First-principles data

crystal	space group	case	method	remark	result	expt.
HfPbSi2O8	I-4m2	-	DFT (PBEsol)	-	ΔHf -2.51 eV atom⁻¹	-
monocalcium aluminate (CaAl2O4)	Cmcm	-	DFT (PBEsol)	-	CBM effective mass 0.38 m0	-
La3ZnN	P4/mmm	-	PBEsol+SOC	-	computed Eg 0.00 eV	-
Sr3Au2Mg2P4	P-3m1	-	r2SCAN meta-GGA	-	V/N 23.2 Å³/atom	-
Cu2CdSiS4	I-42m	-	HSE06 hybrid DFT	-	computed Eg 2.30 eV	Cu2CdSiS4 (orthorhombic, Pmn21): band gap 2.45 eV
LiFeCl4	I-4	-	HISS	doubtful: it relaxed to a cell whose proportions differ from the given one's by over 8%	θD from the mean sound velocity 119.8 K	-
HfTiAg2	P4mm	-	OFR2	-	V/N 17.7 Å³/atom	-
palladium tetrafluoride (PdF4)	Fdd2	+2.4% equibiaxial strain in (001)	DFT (PBEsol)	doubtful	relative permittivity εr (electronic contribution, averaged over directions) 5.316; long-wavelength index of refraction (isotropic average) 2.306	-